Computed values

## gaseous Ir(NH2)F5
PW6B95-D3(BJ)//ωB97X-D3(BJ) results
remark: the doublet is spin-contaminated, so the true gap may be twice this; strong spin-orbit coupling is left out
relative energy of the doublet state with respect to the quartet: 12.1 kJ/mol

## gaseous Co(OC6H5)Cp
PW6B95-D3(BJ)//ωB97X-D3(BJ) results
remark: a ground state's spin is unsure
relative energy of the doublet state with respect to the quartet: 24.9 kJ/mol